- bare m-HfO2(001) surface, Hf atom (bonded to 4 Cl, and to 2 O of the surface) of intact adsorbed HfCl4, adsorbed at a surface density of 0.95 × 10¹⁴ per cm²: PBEsol ΔSCF on r2SCAN+rVV10 geometries (remark: not checked against measurements; the surface is metastable, as it has a lower form; partly dissociated, with a bond stretched by over 18%; a bond of the surface opens; less sure for a transition metal in a compound) Hf 4f7/2 BE shift from Hf with 4 bonded Cl neighbors in HfCl4 vapor -1.87 eV